Compound & Case & Method & Remark & Theoretical mean energy of the Sb s level in the gap (above the valence band edge) [eV] & Theoretical bottom of the Sb s level in the gap (above the valence band edge) [eV] & Theoretical top of the Sb s level in the gap (above the valence band edge) [eV] & Filling of the Sb s level in the gap [%] & Share on Sb of the Sb s level in the gap [%] \\
\hline
Sb-doped InGaZnO$_4$ (R3m, 25% of Zn sites substituted, 3.1×10²¹ cm⁻³) & crystalline, Ga and Zn in distinct layers, ordered neutral dopants, lattice constants fixed at pristine r2SCAN values, dopant site symmetry m, SOC neglected & LAK on r2SCAN geometries & not checked against measurements; its carriers are neither clearly free nor bound; the valence band edge is ill-defined & 1.31 & 0.760 & 1.57 & 100 & 31 \\